SrSbS4 in P-1 was studied in GW (G0W0@r²SCAN), where its calculated smallest direct gap equals 1.901 eV. Y3NbO7 in Cmcm (+2.4% biaxial strain in the (001) plane, other dimensions held) was studied in DFT-HSE06, where its calculated smallest direct gap equals 4.608 eV, its hole mass (harmonic mean over directions) equals 1.764 m_e, its energy relative to the unstrained cell equals 14.90 meV/atom and its mean in-plane stress, positive in tension equals 7.191 GPa. Within GW (G0W0@r²SCAN), C14H8Se2 in P21/c, No. 14 is found to have a calculated smallest direct gap of 4.167 eV. Within r²SCAN-L, Li4OBr2 in I4/mmm, No. 139 (remark: doubtful: the cell isn't fully relaxed) is found to have a calculated smallest direct gap of 5.390 eV. Within HLE17, Sn2BiNbO6 (tin bismuth niobium oxide) in R3, No. 146 is found to have a calculated smallest direct gap of 2.558 eV. In5Ga3Se7S in P3m1, No. 156 (+0.8% biaxial strain in the (0001) plane) was studied in rev-vdW-DF2, where its calculated smallest direct gap equals 0.225 eV. Within DD-PBE0, LaZrNbO6 (lanthanum zirconium niobium oxide) in P-31c, No. 163 (on the lattice of LaTiNbO6) is found to have a calculated smallest direct gap of 6.114 eV. C10H4Br2N4S4 in P21/c, No. 14 (at 4 GPa) was studied in r²SCAN+rVV10, where its calculated smallest direct gap equals 1.330 eV.